DFT results

Calculations on the (0001) surface of Mo2As2O (R-3m) (6.3 Å film) with r2SCAN meta-GGA (remark: doubtful: it includes the strain energy of another functional's geometry) yield a surface energy of 0.71 J/m².
With r²SCAN+D4, we obtain for 2H-SiC(10-10) surface (H-terminated 8.0 Å slab) (remark: doubtful: it includes the strain energy of another functional's geometry) a surface energy relative to the bulk and H2 molecules of 0.156 J/m².
With WC, we obtain for ordered Ta<sub>0.5</sub>Nb<sub>0.5</sub>P (Pc, #7) (remark: doubtful: it includes the strain energy of another functional's geometry) an energy of mixing from NbP and TaP in the I41md structure of -0.349 meV/atom.
With HSE06 hybrid DFT, we obtain for WZ AlAs(10-10) surface (film 6.9 angstroms in thickness) a calculated band gap of 2.31 eV. Experiment gives bulk AlAs (F-43m) a band gap of 2.16 eV (298 K).
With PET-OMAD-S (machine-learned potential), we obtain for the (110) surface of TiSi (Fm-3m) (10.7 Å film) a surface energy of 2.08 J/m².
Calculations on N<sub>C</sub> in 211 MAX phase Zr<sub>2</sub>AlC (on 1 of 8 sublattice sites) with PET-MAD-S 1.6 (machine-learned potential) yield a substitution energy of -2.02 eV.
Calculations on the (0001) surface of ilmenite-type ZnSnO3 (R-3) (9.5 Å film) with DFT (PBE) yield a mean distance to the nearest neighbour of 2.002 Å, a distance between the film's outermost nuclei of 7.445 Å and a shortest distance between two atoms of 1.914 Å.
Calculations on Ag substituting for Zn in Li4Zn4AsP3 (P-43m) (1 in 8) with DFT-LDA yield a lattice constant a of 5.673 Å, a mean distance from the doped site to its 10 nearest neighbours of 2.682 Å and a change in volume per atom of 0.934 %.
Calculations on AlInGaPSb<sub>2</sub>(110) surface (C222<sub>1</sub>, #20) (film 11.5 angstroms in thickness) with PBE0@PBE yield a calculated band gap of 1.94 eV.
With DFT (PBE), we obtain for V<sub>Al</sub><sup>0</sup> in ordered Al<sub>0.75</sub>In<sub>0.25</sub>N (P-43m, #215) (32-site supercell) a mean outward shift of the defect site's first shell of neighbours of 0.333 Å and a largest shift of a host atom of 0.343 Å.
With BLYP, we obtain for a (100) film of HfO<sub>2</sub> (around 7 Å in thickness) an ionization potential of 5.59 eV.
With r²SCAN+rVV10, we obtain for RuCuAl<sub>4</sub>(100) surface (I422, #97) (film 11.9 angstroms in thickness) a density of states within about 0.2 eV of the Fermi level of 0.436 states/eV per atom.
With DFT (PBE), we obtain for Al<sub>Sn</sub> in CaSnSiO<sub>5</sub> (C2/c, #15) (on 1 of 4 sublattice sites) a net spin moment of the cell of 1 μB and a largest spin moment on one atom of 0.230 μB.
Calculations on IrAgSi<sub>2</sub> (Pmn2<sub>1</sub>, #31) with PET-OMAD-S (machine-learned potential) yield an energy of formation of -0.19 eV per atom.
Calculations on a neutral V vacancy in Ti2VPt (Fm-3m) (32-atom cell) with r2SCAN meta-GGA (remark: doubtful) yield a density of states within about 0.4 eV of the Fermi level of 0.767 states/eV per atom, a spin polarisation near the Fermi level of -55.47 %, a net spin moment of the cell of 6.649 μB and a largest spin moment on one atom of 2.159 μB.
With MACE-MPA-0 (machine-learned potential), we obtain for PbSnSb2 (P-6m2) a volume of 38.2 Å³ per atom.